When MoSe4Zr in Cm is calculated with r2SCAN+D3(BJ), the average distance between Mo and its 6 nearest neighbours is 2.563 Å. When Ta2SnMoS6Se2 in Pm (1 + 1 superlattice) is calculated with r2SCAN+rVV10, the average distance between Mo and its 6 nearest neighbours is 2.489 Å and the average distance between Sn and its 6 nearest neighbours is 2.632 Å.